Calculated properties

Calculations on the reaction Ru(EtCp)2 → C14H17Ru* + H* (by C-H scission; Ru(EtCp)2 = bis(ethylcyclopentadienyl)ruthenium) at a full inhibitor layer of (3-aminopropyl)triethoxysilane (bound by APTES → SiC9H22NO3* + ½ H2; 1.3 per nm²), less one molecule per cell, on bare ruthenium(0001) (surface cell area 1.57 nm²) with rev-vdW-DF2//r2SCAN+rVV10 (remark: not checked against measurements; a higher saddle may lie on the way) yield a TS energy relative to separated reactants of -1.17 eV, a transition-state energy relative to the adsorbed state of 0.24 eV and an increase in TS energy caused by the inhibitor, relative to the uninhibited surface, each at its best site of 0.66 eV.